First-principles data

nonpolar orthorhombic Pbcn polymorph of HfO2 at an Ce cation fraction of 6.25%, in-plane lattice fixed to the polar phase's (111) plane at +1% biaxial strain, most stable orientation of this phase, one Hf30Ce2O64 special quasirandom structure by r²SCAN+rVV10 → effective CN of Ce 6.3, mean bond length at Ce sites 2.265 Å, effective CN of Hf 5.9, mean bond length at Hf sites 2.094 Å, effective CN of O 3.0, mean bond length at O sites 2.102 Å
polar orthorhombic (Pca21) ZrO2 with Ce on 6.25% of the cation sites, clamped to the polar phase's (111) plane at -1% biaxial strain, in its own lowest orientation, one quasi-random Zr30Ce2O64 cell by r²SCAN+rVV10 → effective CN of Ce 6.7, mean bond length at Ce sites 2.261 Å, effective CN of Zr 6.8, mean bond length at Zr sites 2.143 Å, effective CN of O 3.4, mean bond length at O sites 2.147 Å
tetragonal (P42/nmc) Hf0.5Zr0.5O2 doped with 6.25 at.% Ce (cation basis), in-plane lattice fixed to the polar phase's (111) plane at 0% biaxial strain, most stable orientation of this phase, one Hf15Zr15Ce2O64 special quasirandom structure by r²SCAN+rVV10 → effective CN of Ce 7.5, mean bond length at Ce sites 2.292 Å, effective CN of Hf 6.5, mean bond length at Hf sites 2.140 Å, effective CN of Zr 6.7, mean bond length at Zr sites 2.157 Å
non-polar orthorhombic (Pbcn) HfO2 with Ce on 12.5% of the cation sites, with the dopants filling adjacent cation planes in turn, normal to the polar phase's b axis, fully relaxed Hf28Ce4O64 supercell by r²SCAN+rVV10 → effective CN of Ce 6.2, mean bond length at Ce sites 2.263 Å, effective CN of Hf 5.8, mean bond length at Hf sites 2.083 Å, effective CN of O 2.9, mean bond length at O sites 2.098 Å